Simulation summary

We ran DFT-PBEsol on Zr2RuRh (space group Amm2) (remark: doubtful: the cell and its end members may not have kept one structure) and found that its energy of mixing from ZrRh and ZrRu in the Cmcm structure is -20.05 meV/atom.